Computed values

formula, space group, method, remark, net magnetization [Bohr magnetons per atom]
Zr₂As₃Se, "P4mm, #99", r²SCAN+rVV10, -, 0.00
Ru₇Th₄Sb₆, "Im3̄m, #229", r²SCAN, -, 0.00
Al₈FeBe₇Si₈N₂₄, "P1, #1", r²SCAN, the magnetic order is undecided, 0.08
Co₃Li₂B₂, "Pbam, #55", r²SCAN, -, 0.00
SnAlCuS₄, "Imma, #74", r²SCAN+rVV10, -, 0.00
CuAu-type IrNb, -, r²SCAN+rVV10, -, 0.00
Ga₅Mn₂Y, "I4/mmm, #139", r²SCAN, -, 0.00
ScNiP, Pnma, r²SCAN, -, 0.00